Hf2CoPt intermetallic (space group P2_1/m, #11) was studied in GGA-PBEsol, where its density of states within about 0.4 eV of the Fermi energy equals 0.694 states/eV per atom. Within SCAN, TiCu2Al intermetallic (space group P4/mmm, #123) is found to have a density of states within about 0.4 eV of the Fermi energy of 0.453 states/eV per atom, a degree of spin polarisation around E_F of 15.59 % and a maximum atom-resolved spin moment of 0.713 Bohr magnetons. Ba2Sr2Hg3Ga intermetallic (space group Pmm2, #25) (1/1 superlattice) was studied in r²SCAN+D3(BJ)-ATM, where its density of states within about 0.4 eV of the Fermi energy equals 0.785 states/eV per atom. Within r²SCAN, tantalum ruthenium silicide (TaRuSi) (space group P-6m2, #187) is found to have a density of states within about 0.4 eV of the Fermi energy of 0.511 states/eV per atom. Within r²SCAN, In3AsSb2 (space group F222, #22) is found to have a density of states within about 0.4 eV of the Fermi energy of 0.392 states/eV per atom. MoWRhCo intermetallic (space group Pmmm, #47) (1/1 superlattice) was studied in HSE06, where its density of states within about 0.4 eV of the Fermi energy equals 0.445 states/eV per atom. Within HISS, Cr4CoRh (space group F-43m) (1 + 1 superlattice) is found to have a density of states within about 0.4 eV of the Fermi energy of 0.472 states/eV per atom. Within LDA (VWN), indium boride (InB2) (space group P6/mmm, #191) is found to have a density of states within about 0.4 eV of the Fermi energy of 0.269 states/eV per atom. titanium aluminum gallium oxide (Ti4AlGaO2) (space group P-6m2, #187) (1/1 superlattice) was studied in r²SCAN+D3(BJ), where its density of states within about 0.4 eV of the Fermi energy equals 0.587 states/eV per atom. bcc gold was studied in TPSS, where its density of states within about 0.4 eV of the Fermi energy equals 0.280 states/eV per atom. Within r²SCAN, Ti4CrWAl4 intermetallic (space group P4/m, #83) is found to have a density of states within about 0.4 eV of the Fermi energy of 0.630 states/eV per atom, a degree of spin polarisation around E_F of -18.40 % and a maximum atom-resolved spin moment of 3.653 Bohr magnetons. FeCo4Pd3 intermetallic (space group I4/mmm, #139) was studied in GGA-PBEsol (remark: doubtful), where its density of states within about 0.4 eV of the Fermi energy equals 1.081 states/eV per atom and its maximum atom-resolved spin moment equals 2.754 Bohr magnetons.